- S8 Sn3 Zr1 (R-3m, rhombohedral): HSEsol computed largest gap near E_F 1.425 eV, computed gap between the highest occupied and lowest unoccupied levels 1.425 eV
- Mo1 Nb2 S4 Se4 W1 (Pm, monoclinic): r²SCAN+D3(BJ) mean density of states in a window of roughly ±0.4 eV centred on E_F 0.452 states/eV per atom, alloy formation enthalpy from the Pm parent compounds NbWS2Se2 and NbMoS2Se2 3.910 meV atom⁻¹
- Mg2SnSiN4 (I-4), (100) surface, 9.4 Å film: GGA-PBE (remark: doubtful: it includes the strain energy of another functional's geometry) surface formation energy 2.7 J/m^2
- Co5 Pd1 (Cm, monoclinic), neutral Pd-on-Co antisite defect (site 2 of 5), supercell size: 36 atoms, chemical potential limit: Pd-rich: GGA-PBEsol formation enthalpy 0.3 eV
- Hf1 Se2 Te2 Ti1 (P2/m, monoclinic), Br on the Se site, 1 out of 8: MACE-MPA-0 (machine-learned potential) (remark: doubtful: it includes the strain energy of another functional's geometry) substitution energy E_sub -0.3 eV
- In2NAs (Pmc21): GGA-PBEsol mean density of states in a window of roughly ±0.4 eV centred on E_F 0.083 states/eV per atom
- 3C-gallium monophosphide, (110) surface plane, 7.8 Å thin film: GGA-PBEsol (remark: doubtful: it includes the strain energy of another functional's geometry) surface formation energy 0.9 J/m^2; vs experiment: surface energy = 1.9 J/m² (zinc-blende, (110) face)
- Ru2Al3 (I4/mmm): GGA-PBEsol (remark: doubtful: it includes the strain energy of another functional's geometry) heat of formation -0.7 eV atom⁻¹
- AlVC2 (R3m), (11-20) surface, 8.1 Å film: GGA-PBEsol ionization energy 4.5 eV
- Al4P3As (R3m), (11-20) surface, 5.9 Å film: PBE+D3 ionization energy 5.6 eV
- Au5 Li2 (C2/m, monoclinic), (100) surface plane, 9.4 Å thin film: GGA-PBE mean density of states in a window of roughly ±0.2 eV centred on E_F 0.265 states/eV per atom
- B1 caesium chloride, (001) surface plane, 13.8 Å thin film: vdW-DF-C09 surface formation energy 0.2 J/m^2
- L10 AuAg: PW91 computed E_gap 0.0 eV
- B1 Ge1 Li1 O4 (I-4, tetragonal), (100) surface plane, 4.5 Å thin film: GGA-PBEsol surface formation energy 1.4 J/m^2
- Hf1 Pd1 Si1 (Pnma, orthorhombic): GGA-PBE (remark: doubtful: it includes the strain energy of another functional's geometry) heat of formation -0.9 eV atom⁻¹
- Ge1 Si3 (Pmc21, orthorhombic), (010) surface plane, H-terminated 6.7 Å slab: HSE06@PBE ionization energy 5.0 eV
- Ge2 Si1 Sn1 (Pm, monoclinic), neutral Li at an interstitial site, 24-atom host supercell, chemical potentials taken from the elemental phases: GGA-PBEsol formation enthalpy -0.1 eV
- trigermanium tetranitride (I-43d, cubic), C on the N site, 1 out of 16: GGA-PBEsol a-axis length 6.862 Å, ⟨d_NN⟩ (dopant site, 3-fold coordination) 1.910 Å, ΔV_atom/V_atom 1.060 %
- rutile hafnium(IV) oxide, (001) surface plane, 9.6 Å thin film: GGA-PBE electron affinity χ 2.1 eV; vs experiment: HfO2 (phase not stated): electron affinity = 2.5 eV
- wurtzite AlAs (P63mc), Si substituting for Al, 12.5% Si: PW91 computed largest gap near E_F 0.646 eV, computed gap between the highest occupied and lowest unoccupied levels 0.000 eV; vs experiment: undoped AlAs (F-43m): band gap = 2.15 eV (300 K)
- S phase (MgCuAl2), (001) surface plane, 7.1 Å thin film: PW91 mean density of states in a window of roughly ±0.2 eV centred on E_F 0.375 states/eV per atom
- Mo3 Re1 S8 (Pmm2, orthorhombic), neutral S vacancy (site 1 of 4), 24-atom host supercell, chemical potentials taken from the elemental phases: r²SCAN+D3(BJ)-ATM formation enthalpy 3.3 eV
- Ga8 S3 Se5, neutral Ga vacancy (site 1 of 8) in a sheet, supercell size: 32 atoms: GGA-PBEsol (remark: doubtful) M_tot per cell 0.333 μ_B, maximum spin magnetic moment on a single atom 0.054 μ_B
- Au1 Bi2 (Fm-3m, cubic), (111) surface plane, 8.2 Å thin film: GGA-PBE average nearest-neighbor distance ⟨d_NN⟩ 3.037 Å, film thickness (nucleus to nucleus) 5.989 Å, min. internuclear distance 3.027 Å